Simulation summary

r2SCAN gives Zn_Pd (site 3 of 4) in Cr2MnPd9 [P4/mmm] (1 in 36) a ΔE_sub of -1.0 eV.

rVV10 gives P_Te (site 1 of 2) in Ta2WSe4Te2 [P3m1] (1 in 8) a ΔE_sub of 0.1 eV.

SevenNet-l3i5 (machine-learned potential) predicts that Ge substituting for O in rock-salt BaO [Fm-3m] (1 in 27) has a ΔE_sub of 6.9 eV.

PET-OMAD-S (machine-learned potential) predicts that Al_Sn in fluorite-type PtSn2 (1 in 16) has a ΔE_sub of -0.5 eV.